We ran RPBE on a 4-atom Ta cluster on Al(111) (unreacted with the surface) (remark: the same calculation in r2SCAN+rVV10 missed its lab check; rests on an intact structure that is metastable against reacting with the surface) and found that its energy of the heaped or upright form less the flat-lying form is 0.74 eV.

We ran rev-vdW-DF2 on a 3-atom Re cluster on monolayer WSe2 (unreacted with the surface) (remark: the same calculation in r2SCAN+rVV10 missed its lab check; rests on an intact structure that is metastable against reacting with the surface; the flat form may be barely stable, or a saddle) and found that its energy of the heaped or upright form less the flat-lying form is -1.12 eV.

We ran r²SCAN+rVV10 on a 3-atom In cluster on the bare (001) surface of tetragonal, β-Mo2N-type W2N (unreacted adsorbed state) (remark: this method missed its lab check; the program warned about an electronic state; the slab's magnetism may be an artefact; the surface is metastable, as it has a lower form) and found that its energy of the heaped or upright form less the flat-lying form is 0.89 eV.

We ran r²SCAN+rVV10 on a 3-atom Ta cluster on graphene (unreacted with the surface) (remark: this method missed its lab check) and found that its energy of the heaped or upright form less the flat-lying form is 1.14 eV.

We ran r²SCAN+rVV10 on a 4-atom Sn cluster on bare Ti-terminated TiN(111) (unreacted adsorbed state) (remark: this method missed its lab check; the program warned about an electronic state; the slab's magnetism may be an artefact) and found that its energy of the heaped or upright form less the flat-lying form is 0.93 eV.

We ran HSE06+D3(BJ)//r²SCAN+rVV10 on Ir4 on S-deficient monolayer MoS2 (freestanding, one S vacancy per 16 top S sites) (unreacted adsorbed state) (remark: the same calculation in r2SCAN+rVV10 missed its lab check; the program warned about an electronic state) and found that its energy of the heaped or upright form less the flat-lying form is -1.31 eV.

We ran r²SCAN+rVV10 on SiO2(101)-supported Cu_4 (α-cristobalite phase, 2.4 –OSiMe3 and 2.4 –OH per nm² of surface) (unreacted adsorbed state) (remark: this method missed its lab check; may include a change of the surface itself; an atom lies within the surface; the flat form isn't level) and found that its energy of the heaped or upright form less the flat-lying form is -0.26 eV.

We ran r²SCAN+rVV10 on Au_5 cluster on the clean m-HfO2(-111) surface (unreacted adsorbed state) (remark: this method missed its lab check; rests on an intact structure that is metastable against reacting with the surface) and found that its energy of the heaped or upright form less the flat-lying form is 0.01 eV.

We ran DFT-PBEsol on Bi_2 on H-terminated Si(100)-(2×1), one H per dimer atom (unreacted adsorbed state) (remark: the same calculation in r2SCAN+rVV10 missed its lab check) and found that its energy of the heaped or upright form less the flat-lying form is -0.05 eV.

When a 3-atom Mo cluster on monolayer MoTe2 (unreacted with the surface) is calculated with rev-vdW-DF2 (remark: the same calculation in r2SCAN+rVV10 missed its lab check; the flat form isn't level), the energy of the heaped or upright form less the flat-lying form is 0.12 eV.

We ran rev-vdW-DF2 on the Cu_4 cluster on fluorinated α-Al2O3(0001) (15.3 bridging F/nm²) (unreacted adsorbed state) (remark: the same calculation in r2SCAN+rVV10 missed its lab check) and found that its energy of the heaped or upright form less the flat-lying form is -0.05 eV.

When a 5-atom Ag cluster on bare wurtzite ZnO(10-10) (unreacted with the surface) is calculated with DFT-PBEsol (remark: the same calculation in r2SCAN+rVV10 missed its lab check; the heaped form may be barely stable, or a saddle), the energy of the heaped or upright form less the flat-lying form is 0.49 eV.

When Ti_2 on 2D hexagonal BN (monolayer) (unreacted adsorbed state) is calculated with HSE06+D3(BJ)//r²SCAN+rVV10 (remark: the same calculation in r2SCAN+rVV10 missed its lab check), the energy of the heaped or upright form less the flat-lying form is 0.24 eV.

When the TiC(100)-supported Ti_3 cluster (bare support) (unreacted adsorbed state) is calculated with DFT-PBEsol (remark: the same calculation in r2SCAN+rVV10 missed its lab check), the energy of the heaped or upright form less the flat-lying form is 3.07 eV.

We ran DFT-PBEsol on a 4-atom Co cluster on Ti(0001) (unreacted with the surface) (remark: the same calculation in r2SCAN+rVV10 missed its lab check; includes a change of the slab's own moment; the program warned about an electronic state; the slab's magnetism may be an artefact; its magnetic state differs between methods) and found that its energy of the heaped or upright form less the flat-lying form is 2.67 eV.

We ran DFT-PBEsol on Mo_2 cluster supported on a WS2 monolayer (unreacted adsorbed state) (remark: the same calculation in r2SCAN+rVV10 missed its lab check) and found that its energy of the heaped or upright form less the flat-lying form is 0.31 eV.

When a 6-atom Rh cluster on bare β-Si3N4(0001) (unreacted adsorbed state) is calculated with rev-vdW-DF2 (remark: the same calculation in r2SCAN+rVV10 missed its lab check; a larger cell may hold a lower, longer shape; rests on an intact structure that is metastable against reacting with the surface; the surface is metastable, as it has a lower form), the energy of the heaped or upright form less the flat-lying form is 0.91 eV.

We ran RPBE on a 5-atom Al cluster on Pt(111) (unreacted with the surface) (remark: the same calculation in r2SCAN+rVV10 missed its lab check) and found that its energy of the heaped or upright form less the flat-lying form is 1.38 eV.

We ran RPBE on Pt_4 cluster on bare TaN(100) with a distorted cubic structure of the substrate (unreacted adsorbed state) (remark: the same calculation in r2SCAN+rVV10 missed its lab check; rests on an intact structure that is metastable against reacting with the surface; a soft, vacancy-free slab, unlike the real crystal) and found that its energy of the heaped or upright form less the flat-lying form is 1.79 eV.

When In_4 cluster adsorbed on Ta(110) (unreacted adsorbed state) is calculated with DFT-PBEsol (remark: the same calculation in r2SCAN+rVV10 missed its lab check), the energy of the heaped or upright form less the flat-lying form is 0.73 eV.

We ran DFT-PBEsol on a 3-atom Ag cluster on bare TaC(100) (unreacted with the surface) (remark: the same calculation in r2SCAN+rVV10 missed its lab check) and found that its energy of the heaped or upright form less the flat-lying form is 0.32 eV.

We ran r²SCAN+rVV10 on Sn_6 cluster adsorbed on Ru(0001) (unreacted adsorbed state) (remark: this method missed its lab check) and found that its energy of the heaped or upright form less the flat-lying form is 1.63 eV.

We ran DFT-PBEsol on a 6-atom W cluster on W(110) (unreacted with the surface) (remark: the same calculation in r2SCAN+rVV10 missed its lab check) and found that its energy of the heaped or upright form less the flat-lying form is 2.03 eV.

When the NiAl(110)-supported Cu_6 cluster (bare support) (unreacted adsorbed state) is calculated with r²SCAN+rVV10 (remark: this method missed its lab check), the energy of the heaped or upright form less the flat-lying form is 0.60 eV.

We ran r²SCAN+rVV10 on W_5 cluster adsorbed on Rh(111) (unreacted adsorbed state) (remark: this method missed its lab check; rests on an intact structure that is metastable against reacting with the surface; the slab's magnetism may be an artefact) and found that its energy of the heaped or upright form less the flat-lying form is 0.88 eV.

When the GaN(10-10)-supported Pt_4 cluster (bare support) (unreacted adsorbed state) is calculated with HSE06+D3(BJ)//r²SCAN+rVV10 (remark: the same calculation in r2SCAN+rVV10 missed its lab check), the energy of the heaped or upright form less the flat-lying form is 0.12 eV.

We ran RPBE on a 4-atom W cluster on bare WC(0001), ending in W (unreacted adsorbed state) (remark: the same calculation in r2SCAN+rVV10 missed its lab check) and found that its energy of the heaped or upright form less the flat-lying form is 1.46 eV.

We ran r²SCAN+rVV10 on the ZrN(100)-supported Ru_4 cluster (bare support) (unreacted adsorbed state) (remark: this method missed its lab check) and found that its energy of the heaped or upright form less the flat-lying form is 0.08 eV.

When a 3-atom Cu cluster on 4H-SiC(0001), with one H on each top Si atom (unreacted with the surface) is calculated with rev-vdW-DF2 (remark: the same calculation in r2SCAN+rVV10 missed its lab check; rests on an intact structure that is metastable against reacting with the surface), the energy of the heaped or upright form less the flat-lying form is -0.55 eV.

When Ir_3 cluster adsorbed on Cu(111) (unreacted adsorbed state) is calculated with r²SCAN+rVV10 (remark: this method missed its lab check), the energy of the heaped or upright form less the flat-lying form is 1.71 eV.

When Ru_4 cluster adsorbed on Co(0001) (unreacted adsorbed state) is calculated with RPBE (remark: the same calculation in r2SCAN+rVV10 missed its lab check; its magnetic state differs between methods), the energy of the heaped or upright form less the flat-lying form is 1.65 eV.